Task: estimate the r2SCAN result for an ultrathin sheet of Bi2Te2Se.
Answer: E_vac − E_CBM 4.5 eV

Q: What does PBE give for orthorhombic Fe2HfSi2 [Pbcm] (ε_biax = -3% in the (100) plane)?
A: The maximum first-shell bond length around hafnium is 3.243 Å and the lattice strain perpendicular to the (100) planes is 2.013 %.

Q: What does LDA give for tetragonal LuNbO2Se2 [P-4m2] (P = 2 GPa)?
A: The computed band-gap energy is 0.0 eV.

Q: What does PET-OMAD-S (machine-learned potential) give for IrSi [Pm-3m]?
A: The ΔEf is -0.4 eV/atom.
Experiment gives IrSi (Pnma) a formation enthalpy of -133.89 kJ/mol.

Task: estimate the HSE06 result for rhombohedral CoHfO3 [R-3].
Answer: maximum site-projected spin moment 2.633 μB

Q: What does HSEsol give for monoclinic Li3SbNi2O6 [C2/m] (C2/m chemical order, 56% hetero-pairs)?
A: The total magnetic moment per atom is 0.3 μB per atom.

Task: estimate the PBE+D2 result for rhombohedral In2NP [R3m].
Answer: density of states within about 0.2 eV of the Fermi energy 0.126 states/eV per atom

Task: estimate the SCAN result for orthorhombic ZnIn2Se4 (zinc indium selenide) [Aem2] (ε_biax = +1.2% in the (001) plane).
Answer: hole conductivity effective mass (directional harmonic mean) 0.383 m₀

Q: What does PET-MAD-S 1.6 (machine-learned potential) give for trigonal YScAlN3 [P3m1]?
A: The mean atomic volume is 11 A^3/atom.

Q: What does revPBE give for cubic ScAg2Cd [Fm-3m]?
A: The density of states within about 0.2 eV of the Fermi energy is 0.674 states/eV per atom and the mean Fermi speed is 5.001 10⁵ m/s.

Q: What does PBE+U give for monoclinic KCr2Ir2O8 [C2/m]?
A: The mean atomic volume is 12 A^3/atom.

Task: estimate the PBEsol result for orthorhombic ordered Zr0.25Ti0.75Si [Pmc2_1] (Pmc21 chemical order, 30% hetero-pairs).
Answer: ΔEf -0.9 eV/atom

Q: What does PBEsol give for trigonal WSiGe [P3_212] (uniaxial strain ε = +0.75% along [0001])?
A: The lowest zone-center optical phonon frequency (negative if imaginary) is 128.3 1/cm.

Q: What does HSE06@PBE give for orthorhombic SnSi2O6 [C222] (uniaxial strain ε = +1.2% along [010])?
A: The computed band-gap energy is 5.1 eV.

Q: What does PBE+D3(BJ) give for monoclinic ordered Bi2Te1.5S0.5Se [Pm] (uniaxial strain ε = -1% along [001])?
A: The strain energy is 0.313 meV per atom and the uniaxial stress (tension positive) is -0.318 GPa.

Q: What does PBEsol give for hexagonal ordered Mo0.5W0.5PI [P-6m2]?
A: The density of states within about 0.2 eV of the Fermi energy is 0.633 states/eV per atom.

Task: estimate the PBE result for orthorhombic CoNi3Si8 [Cmmm].
Answer: maximum first-shell bond length around silicon 2.718 Å

Q: What does PBEsol give for TaNbCN [R3m] (+1% biaxial strain in the (10-10) plane)?
A: The mean atomic volume is 11 A^3/atom.

Task: estimate the r2SCAN result for InP [Pa-3] (on the lattice of InAs).
Answer: lowest zone-center optical phonon frequency (negative if imaginary) 59.41 1/cm

Q: What does PBE+D3(BJ) give for hexagonal ordered Ta0.5Nb0.5SeTe [P-6m2]?
A: The mean atomic volume is 23 A^3/atom.

Task: estimate the PBE+D3(BJ) result for monoclinic Mo3ReS5Se3 [Pm].
Answer: lattice parameter a 5.521 Å, b lattice parameter 3.190 Å, unit-cell edge length c 12.33 Å, crystal density 6.665 g/cm^3, ⟨dNN⟩ 2.424 Å and conventional unit-cell parameter β 90.14 degrees

Task: estimate the LDA result for cubic TiN (titanium nitride) [Fm-3m] (cell parameters taken from TiC).
Answer: density of states within about 0.2 eV of the Fermi energy 0.461 states/eV per atom and mean Fermi speed 6.594 10⁵ m/s

Task: estimate the vdW-DF-cx result for an ultrathin sheet of GeSb2Se4 (remark: doubtful).
Answer: E_vac − E_CBM 4.8 eV

Task: estimate the PBEsol result for cubic Ga4PN3 [P-43m] (ε_biax = +2% in the (111) plane).
Answer: lattice parameter a 4.790 Å, crystal density 5.320 g/cm^3, ⟨dNN⟩ 2.039 Å, shortest Ga–neighbor distance in the first coordination shell 2.008 Å, maximum first-shell bond length around gallium 2.240 Å and lattice strain perpendicular to the (111) planes -0.992 %